Computed values

1. MoO(OH)Cl2 adsorbate on Mo3Si(110), Si-terminated: rev-vdW-DF2 r_max(Mo–O), adsorbate-internal bonds 2.15 Å, length of the O–H bond in the adsorbed state 0.99 Å